Calculated properties

compound & system & functional & remark & quadrupole coupling C_Q of ¹⁷O [MHz] & field-gradient asymmetry η \\
\hline
amorphous oxide with a metal composition of In:Ga:Zn = 1:4:1 & O atom (neighbours Ga at 1.85 Å (which has 4 O), In at 2.06 Å (4 O), Zn at 2.06 Å (4 O); 3.37 Å from the defect) at an O vacancy (charge +2; the missing O was bonded to 1 In, 1 Ga and 1 Zn; nearest metals Ga at 2.0 Å, Zn at 2.3 Å, In at 2.8 Å, Ga at 3.1 Å and Zn at 3.1 Å) & DFT-r2SCAN & such values missed their lab check; a learned potential made the glass; includes a lasting rearrangement of the glass & 5.89 & 0.30 \\
amorphous oxide with a metal composition of In:Ga:Zn = 1:2:1 & O atom (neighbours Ga at 1.87 Å (which has 4 O), Ga at 1.92 Å (3 O), Zn at 2.02 Å (4 O), In at 2.31 Å (6 O); 3.04 Å from the defect) at interstitial H (charge -1; as H on metal; nearest metals Ga at 1.5 Å, Zn at 2.3 Å, Ga at 3.1 Å, Ga at 3.2 Å and Ga at 3.2 Å) & DFT-r2SCAN & such values missed their lab check; a learned potential made the glass; usually not the lowest form at this charge & 2.32 & 0.06 \\